Task: estimate the SOGGA result for a (100) slab of Ni<sub>3</sub>Fe (space group P4/nmm, No. 129) (4.9-Å-thick slab) (remark: doubtful: it includes the strain energy of another functional's geometry).
Answer: surface energy 2.92 J/m^2

Q: What does rMS-RPBEl give for PtNiS<sub>4</sub> (space group P2/m, No. 10)?
A: The electronic density of states near the Fermi level (within about 0.2 eV) is 0.251 states/eV per atom.

Q: What does r2SCAN+rVV10 give for the (11-20) surface of InAl4N2P3 (space group R3m) (5.5 Å film)?
A: The calculated direct band gap is 1.064 eV.

Task: estimate the r2SCAN result for Ca<sub>2</sub>LaGa<sub>6</sub> (space group P6/mmm, No. 191).
Answer: enthalpy of formation -0.66 eV/atom

Task: estimate the HSE12s result for a (11-20) slab of Co<sub>2</sub>AgCu (space group R3m, No. 160) (7.8-Å-thick slab).
Answer: calculated band gap 0.00 eV

Q: What does r2SCAN give for V<sub>2</sub>PdAgS<sub>4</sub> (space group P-3m1, No. 164)?
A: The electronic density of states near the Fermi level (within about 0.4 eV) is 0.412 states/eV per atom.

Task: estimate the r2SCAN result for Pb substituting for Au (site 2 of 2) in TlAu3O6 (space group C2/m) (1 in 9).
Answer: calculated width of the largest electronic gap close to E<sub>F</sub> 0.281 eV and calculated HOMO-LUMO energy gap ΔE<sub>HL</sub> 0.281 eV

Q: What does PBEsol give for a (010) slab of Cs<sub>2</sub>BaCd<sub>2</sub>Se<sub>4</sub> (space group C2/m, No. 12) (8.9-Å-thick slab)?
A: The surface energy is 0.45 J/m^2.